cubic elemental rhodium in Fm-3m, brittle cleavage along a (111) sheet of Li solutes occupying Rh lattice sites, 4.0 Li atoms/nm² (1 per 4 primitive surface cells), charge-neutral supercell, cleaved between atomic layers 2.19 Å apart | r2SCAN meta-GGA (remark: not checked against measurements) | relaxed W_sep (total for the two surfaces) 4.31 J/m²
pair of neutral Cs and Pb atoms in vacuum, lowest-energy electronic solution found, vs. two non-interacting atoms | scalar-relativistic MP2 (remark: not checked against measurements) | two-body interaction energy at 1 Å separation 398.1 eV | two-body interaction energy at 1.1 Å separation 259.7 eV
SiF2Cl⁺ + I + 2e⁻ channel in electron ionization of gaseous SiF2ClI | PBE0-D3(BJ)//ωB97X-D3(BJ) (remark: not checked against measurements) | thermodynamic energy threshold E_thr at 0 K 11.92 eV
OH-terminated a-MoO3 (4.1 OH/nm²) as a model for molybdenum native oxide, reaction MoO2(acac)2 → MoO2(acac)* + acac* (with further changes of bonds; MoO2(acac)2 = bis(acetylacetonato)dioxomolybdenum), surface cell area 1.46 nm² | ωB97M-V//r2SCAN+rVV10 (remark: not checked against measurements; one patch of a glass that a learned potential made) | final-state energy with products adsorbed, relative to reactants at infinite separation -1.14 eV
prereaction complex for the ligand exchange MoO2Br2(g) + Zn(C2H5)2(g) → MoO2(C2H5)Br(g) + Zn(C2H5)Br(g), singlet state | ωB97X-D3(BJ) | Zn-Br internuclear distance for the bond formed in going from reactants to products 4.85 angstrom | bond order (Mayer) of the Zn–Br bond formed on going from reactants to products 0.00
zincblende zinc monoselenide in F-43m, Ni atom occupying a Zn lattice site (NiZn) | r2SCAN with HSE06 band edges (remark: such peaks were too low in GaN; this method missed its lab check on levels) | peak photon energy emitted if hole capture by the -1 charge state is radiative 1.64 eV
SiH2SiH2 on the silicon-terminated IrSi(011) surface, Miller index referred to axes b < a < c | r2SCAN+rVV10//rev-vdW-DF2 (remark: the same calculation in rev-vdW-DF2 missed its lab check; an adsorbate has partly split; a pose with a barely broken bond is lower; some starts fell apart, so it may be short-lived) | E_form using SiH4 gas and H2 gas as references -2.07 eV
bare monoclinic ZrO2(-111), Si atom (in SiH3; bonded to 3 H, and to O of the surface) of reacted Si2H6 (split into SiH3 (on O) and SiH3 (on Zr)), coverage 0.75 per nm² | PBEsol ΔSCF on r2SCAN+rVV10 geometries (remark: not checked against measurements; other products may be lower) | ΔBE(Si 2p3/2) vs. Si bonded to 3 H and Si in Si2H6(g) -0.52 eV
c-diindium trioxide, pair made of a N atom occupying an O lattice site and interstitial H (N_O–H_i), charge +1, spin 1/2, about C1 symmetry, nucleus: O with 4 In at 2.15 to 2.23 Å, 2.82 Å from the atom with the most spin | HSE06 hybrid DFT (remark: this charge is never the stable one) | ¹⁷O HFC principal value A_ii (lowest in magnitude) -4.90 MHz | ¹⁷O HFC principal value A_ii (second largest in magnitude) -5.25 MHz | oxygen-17 hyperfine interaction tensor eigenvalue farthest from zero -27.8 MHz | core contribution to the ¹⁷O Fermi contact term 6.22 MHz
Ru3Al2B2 in Cmmm, r2SCAN structure, axes c < a < b | r2SCAN + spin-orbit coupling | ⟨v_F⟩ 4.70 ×10⁵ m/s
Cl-terminated Si(100)-(2×1) (one Cl per dimer atom), etch step (*Si)2(*SiCl)Si• + CH2F2(g) → (*Si)2(*SiCl)SiF + CH2F(g) (the dangling bond taking F from CH2F2), cell area 1.18 nm² | r2SCAN+rVV10 | Si-F distance at the transition state (a bond that the reaction forms) 1.91 Å | scissile F–C bond length in the transition structure 1.68 angstrom | lower limit of the transition-state imaginary vibrational frequency 648 1/cm
bare Mo(110), reaction [C2H5O]* + Mo(cht)(CO)3 → [C2H5O]Mo(cht)(CO)2* + CO (Mo(cht)(CO)3 = tricarbonyl(cycloheptatriene)molybdenum) at a full inhibitor layer of ethanol (bound by EtOH → C2H5O* + ½ H2; 5.9 per nm²), 1.54 nm² cell | rev-vdW-DF2//r2SCAN+rVV10 (remark: not checked against measurements; a spectator ligand has slipped on or left its metal) | energy of the separated products relative to the separated reactants 1.34 eV